Simulation summary

Q: What does r2SCAN+D4 give for ordered Al0.5In0.25Ga0.25Se0.5S0.5 (Cm) (Cm order with 67% unlike pairs) (remark: doubtful: it includes the strain energy of another functional's geometry)?
A: The E − E(Cm order, 0% unlike pairs) is -8.240 meV atom⁻¹.